Simulation summary

Q: What does r2SCAN give for the point defect Mg_Hf in o-HfO2 (space group Pca21, orthorhombic) (remark: this charge state isn't settled)?
A: The distance from the Mg atom to its nearest neighbour, O (charge +1) is 1.99 Å and the displacement of the Mg atom from the lattice site (charge +1) is 0.34 Å.

Task: estimate the DD-RSH-CAM result for the point defect Mg_Si in zircon-type ZrSiO4 (remark: this charge state isn't settled).
Answer: distance from the Mg atom to its nearest neighbour, O (charge +4) 1.90 Å, displacement of the Mg atom from the lattice site (charge +4) 2.17 Å, distance from the Mg atom to its nearest neighbour, O (charge +3) 1.82 Å, displacement of the Mg atom from the lattice site (charge +3) 1.97 Å, distance from the Mg atom to its nearest neighbour, O (charge +2) 1.82 Å and displacement of the Mg atom from the lattice site (charge +2) 1.73 Å